{"compound": "melt-quenched amorphous InGaZnO₄ (quench rate 3 K/ps)", "system": "Ga atom (bonded to 5 O; 3.63 Å from the defect) at interstitial H (charge +1; as a hydroxyl; nearest metals Ga at 2.3 Å, In at 2.5 Å, In at 2.8 Å, In at 3.1 Å and Zn at 3.2 Å)", "method": "LAK on r2SCAN geometries", "remark": "such values missed their lab check; a learned potential made the glass", "⁷¹Ga QCC (C_Q) [MHz]": -12.4}
{"compound": "Mn at the (10-11)[1-210] symmetric tilt grain boundary in hcp Ru", "system": "substituting for Ru, 7.6 solute atoms per nm²", "method": "PBEsol + Landauer transport", "remark": "the same calculation in r2SCAN missed its lab check on pure metals' clean boundaries; the functionals differ widely on the added resistance; what a magnetic solute adds depends strongly on the functional; the functionals differ on the solute's moment; may not be converged", "spin-up specific resistance [fΩ m²]": 0.565, "RA_↓ [fΩ m²]": 0.869}
{"compound": "amorphous SiO2 with 4.1 OH per nm²", "system": "reaction O-H* + SiH3(NSi2H6) → O-SiH3* + disilazane, 1.45 nm² cell, gas at 10 Pa", "method": "transition-state theory on optB88-vdW//r2SCAN+rVV10", "remark": "r2SCAN+rVV10 missed its lab check on sticking probabilities; one patch of a glass that a learned potential made; the slab has a lower form", "log10 of the net turnover frequency in s⁻¹ at 150 °C, neglecting competing reactions": 1.7, "log10 of the net turnover frequency in s⁻¹ at 250 °C, neglecting competing reactions": 0.9, "log10 of the net turnover frequency in s⁻¹ at 350 °C, neglecting competing reactions": 0.5, "log10 of the net turnover frequency in s⁻¹ at 450 °C, neglecting competing reactions": 0.1}
{"compound": "Br adsorbed on clean Ir(111), coverage 11.8 nm⁻²", "system": "reaction 1/2 Br2(g) → Br(surface), 0.76 nm² supercell", "method": "RPBE//r2SCAN+rVV10", "remark": "r2SCAN+rVV10 missed its lab check; a rebuilt layer, which a real surface needn't reach", "mean energy change of the reaction on going from zero to this coverage [eV]": -0.59, "interval-averaged reaction energy (coverage from 7.9/nm² to the current coverage) [eV]": -0.02}
{"compound": "the gas-phase reaction Ir(Me-amd)(chd) + H2 → IrH(chd) + HMe-amd", "system": "Me-amd: N,N'-dimethylacetamidinato, chd: 1,3-cyclohexadiene", "method": "transition-state theory on ωB97M(2)//PBE0-D3(BJ)", "remark": "not checked against measurements; the saddle lies below the separated products; oxidative addition wasn't searched", "lg(k′/s⁻¹) at 200 °C and 100 Pa coreactant partial pressure, pseudo-first-order": -6.9, "lg(k′/s⁻¹) at 300 °C and 100 Pa coreactant partial pressure, pseudo-first-order": -3.8, "lg(k′/s⁻¹) at 400 °C and 100 Pa coreactant partial pressure, pseudo-first-order": -1.7}
{"compound": "InAs (F-43m) with Si on 3.12% of the In sites (5.6×10²⁰ cm⁻³)", "system": "periodic array of neutral dopants, at the undoped r2SCAN+rVV10 lattice, no spin-orbit coupling", "method": "TASK on r2SCAN geometries", "remark": "the same calculation in HSE06 missed its lab check; the sampled k-points may miss some valleys", "blue shift of the absorption edge of the undoped host at the same electron concentration in jellium [eV]": 1.363, "m*_opt (undoped host + jellium, same electron concentration) [m_e]": 0.261, "bare plasma energy of the jellium-doped host at the same electron density [eV]": 1.71}
{"compound": "aniline adsorbed on hydroxylated monoclinic HfO2(001), with 7.6 bridging OH per nm²", "system": "coverage 0.95 per nm², intact", "method": "rev-vdW-DF2//r2SCAN+rVV10", "remark": "not checked against measurements", "adsorbate binding energy Eb (more negative = stronger binding) [eV]": -1.11}
{"compound": "amorphous Al2O3 with 7.2 F per nm²", "system": "surface F atom (bonded to 2 Al; 1.5 Å below the adsorbate-free surface's top heavy atom) beside reacted NF3 (split into NO (with O from the slab, with no bond to the surface) and 3 × F (on Al)), coverage 0.90 per nm²", "method": "r2SCAN+rVV10", "remark": "one small patch, and a learned potential made the glass; the surface is metastable, as it has a lower form; other products may be lower", "shortest F–Al bond length [angstrom]": 1.78, "maximum F–Al bond length [angstrom]": 2.04}
{"compound": "Si(100)-(2×1) passivated with one H per dimer atom, in which 5.1 H/nm² have been swapped for Br", "system": "1.18 nm² supercell", "method": "r2SCAN+rVV10", "remark": "from a provisional projection", "pre-modification mean ICOHP of the Si-Si back bonds that survive, at surface Si that becomes bonded to 1 added Br [eV]": -5.35, "post-modification mean ICOHP of surviving Si-Si back bonds at surface Si bonded to 1 added Br [eV]": -5.29}
{"compound": "molybdenum thermal ALD on Mo(110), precursor Mo(CH₂CHCH₂)₄, second reactant O₂, third reactant H₂", "system": "doses: 10 Pa for 2 s then 100 Pa for 10 s then 100 Pa for 10 s, with 5 s purges", "method": "a mean-field microkinetic model on RPBE//rev-vdW-DF2 (worse than guessing on published processes)", "remark": "this model missed its lab check; the precursor already loosens a ligand as it lands; the model has no sink for the precursor's carbon, so any that stays limits growth; no sign that the precursor is stable; saturation is unsure, as dense layers rebuild the surface", "top of the ALD temperature window over a 50 to 400 °C sweep [°C]": 400}
{"compound": "amorphous phase of In-Ga-Zn-O with 10:1:1 cation stoichiometry", "system": "O atom (bonded to 2 In and 1 Ga; to 3 In and 1 Ga without the defect; 3.74 Å from the defect) at interstitial H (charge -1; as H on metal; nearest metals In at 1.8 Å, In at 2.7 Å, In at 2.7 Å, In at 3.1 Å and In at 3.1 Å)", "method": "r2SCAN", "remark": "not checked against measurements; a learned potential made the glass; usually not the lowest form at this charge; without the cell's charged background, about 0.2 eV higher per unit of positive charge; with the core hole its sign may differ", "initial-state O 1s core-level binding energy shift relative to the O average in the defect-free film [eV]": -0.23, "change in the atom's initial-state O 1s binding energy on introducing the defect [eV]": -0.32}
{"compound": "vacuum-separated ZrO₂ (011) slab containing 8 cation planes and constructed from the non-centrosymmetric orthorhombic structure (space group Pca2_1)", "system": "bulk P ∥ c, 1 × [substitutional N_O on the +P face, H⁺(ads) on the −P face] per 38 Å² cell", "method": "LDA on r2SCAN+rVV10 geometries", "remark": "not checked against measurements; sensitive to the arrangement of H", "vacuum level difference between the polar faces (positive minus negative) [eV]": 0.20}
{"compound": "CH3NCH2 adsorbed on Si-terminated hexagonal MoSi2(10-11)", "method": "rev-vdW-DF2", "shortest adsorbate-to-substrate C–Si bond distance [angstrom]": 1.97, "shortest adsorbate-to-substrate N–Si bond distance [angstrom]": 1.84, "shortest adsorbate-to-substrate N–Mo bond distance [angstrom]": 2.51, "longest carbon-hydrogen bond length in the adsorbate [angstrom]": 1.11, "longest carbon-nitrogen bond length in the adsorbate [angstrom]": 1.51}
{"compound": "palladium cluster (n = 5) on a monolayer WSe₂ support", "system": "energetically preferred flat adsorption geometry", "method": "r2SCAN+rVV10", "minimum Pd–Pd distance within the cluster [angstrom]": 2.70, "distance to the nearest surface Se atom [angstrom]": 2.38, "net Bader charge of the cluster [e]": -0.06, "Hirshfeld net spin population N↑ − N↓ of the cluster [μB]": 0.0, "cluster–support adhesion energy, E_adh (gas-phase cluster fixed in the adsorbed geometry as reference, positive for binding) [eV]": 5.07}
{"compound": "anatase titania", "space_group": "I4₁/amd", "system": "Co in an interstitial position (Coᵢ)", "method": "r2SCAN", "Q_Bader(Co), q = +3 [e]": 1.49, "Q_Bader(Co), q = +2 [e]": 1.32, "Q_Bader(Co), q = +1 [e]": 1.04}
{"compound": "β-Si3N4", "space_group": "P63/m", "system": "Zn on Si's site, charge -1, spin 1/2, about Cs symmetry, nucleus: Si with 4 N at 1.73 to 1.74 Å, 3.34 Å from the atom with the most spin, mean of 2 alike", "method": "HSE06", "remark": "the isotropic part lacks core polarization", "eigenvalue of A(²⁹Si) closest to zero [MHz]": 1.53, "²⁹Si A-tensor principal component of second-largest magnitude [MHz]": 3.22, "²⁹Si principal hyperfine coupling constant of largest magnitude [MHz]": 3.36}
{"compound": "wurtzite-type AlN with calcium substituted on 8.33% and germanium on 8.33% of the cation sites", "system": "fully relaxed Al₄₀Ca₄Ge₄N₄₈ supercell, one special quasi-random structure", "method": "HSE06", "remark": "the same calculation in r2SCAN+rVV10 missed its lab check", "thickness coupling coefficient kt² [%]": 6.7}
{"compound": "dissociation of adsorbed C₆H₆ into adsorbed cyclo[CCHCHCHCHCH] and adsorbed H on W(110)", "method": "r2SCAN+rVV10//rev-vdW-DF2", "remark": "not checked against measurements", "ΔE_rxn (species adsorbed separately) [eV]": -0.09}
{"compound": "wurtzite AlN", "space_group": "P63mc", "system": "Se on N's site, charge -1, no free-carrier scattering, 1e20 defects/cm³, 300 K, relaxation-time approximation", "method": "HSE06 (partly with r2SCAN force constants) + T-matrix and Boltzmann transport", "remark": "the same calculation in r2SCAN missed its lab check on dopants that give free carriers; the defect's scattering is probably a little low", "frequency at which the cumulative κL reaches 50% of its total [THz]": 2.7, "phonon mean-free-path threshold below which 50% of heat conduction occurs [nm]": 590}
{"compound": "amorphous HfOF₂ (a-HfOF₂)", "system": "reaction Hf* + 4 F* + 2 HCl(g) → Hf vacancy + HfF2Cl2(g) + 2 HF(g) at a top Hf atom (originally bonded to 6 F), 1.39 nm² supercell", "method": "rev-vdW-DF2//r2SCAN+rVV10", "remark": "r2SCAN+rVV10 missed its lab check on which materials etch; one site of one small amorphous model", "overall reaction energy, normalised to the number of atoms removed [eV]": 2.67}
{"compound": "gas-phase dissociation NiCl2(cod)⁺ (rearranged) → NiCl(cod) + Cl⁺", "system": "cod: 1,5-cyclooctadiene", "method": "ωB97M-V//ωB97X-D3(BJ)", "remark": "not checked against measurements; the double hybrid and the other functionals disagree; spin-contaminated", "ΔE_diss(0 K) [eV]": 7.27}
{"compound": "antipolar Pbca-Hf₀.₅Zr₀.₅O₂ with 6.25% of the host cations replaced by germanium", "system": "lattice-matched to the polar phase's (001) plane under 0% biaxial strain, own minimum-energy orientation, cation disorder from a single Hf₁₅Zr₁₅Ge₂O₆₄ SQS", "method": "r2SCAN", "remark": "not checked against measurements", "smallest pseudocubic lattice constant [angstrom]": 4.998, "intermediate edge length of the pseudocubic cell [angstrom]": 5.028, "pseudocubic long-axis length [angstrom]": 5.302}
{"compound": "gaseous PtCl4", "method": "ωB97M(2)//PBE0-D3(BJ)", "E(BS singlet) − E(triplet) [kJ/mol]": 9.8}
{"compound": "Lu-doped wurtzite GaN with Lu on 25% of cation sites", "system": "fully relaxed Ga₃₆Lu₁₂N₄₈ supercell, one special quasi-random structure", "method": "HSE06", "remark": "the same calculation in r2SCAN+rVV10 missed its lab check", "ε∞ perpendicular to c": 5.36, "out-of-plane optical dielectric constant (parallel to c)": 5.48}